Task: estimate the r²SCAN+rVV10 result for an m-ZrO2 (-111) slab in vacuum (P21/c, 4 cation layers) (bare) (remark: not checked against measurements).
Answer: surface formation energy (mean of both faces) 1.36 J/m², energy with respect to the bulk monoclinic (P21/c) phase 471.0 meV per cation and magnitude of the vacuum-level offset between the two faces 0.00 eV

Q: What does PBEsol on r²SCAN+rVV10 geometries give for a free-standing (100) film of 6 cation layers cut from antipolar orthorhombic (Pbca) HfO2 (indexed on a 10.0 × 5.2 × 5.0 Å cell, with 1 H2O taken up on each face per 26 Å² cell) (remark: the same calculation in r2SCAN+rVV10 missed its lab check)?
A: The surface formation energy (mean of both faces, relative to the crystal and free H2O at 0 K) is 0.78 J/m² and the binding energy per adsorbed H2O relative to the pristine film (negative for favorable binding) is -1.914 eV.